compound	symmetry	case	functional	remark	force constant k of the Pt–Si stretch (3 nearest Si atoms) [eV/Å²]	spring constant along the line from platinum to the 4th closest silicon atom [eV/Å²]
zincblende GeSi	F4̄3m	Pt-for-Ge substitution, ordered model, neutral	r²SCAN	rough, as its electronic state depends on the k-points; rough, as an atom is too loosely held to be harmonic	8.6	9.5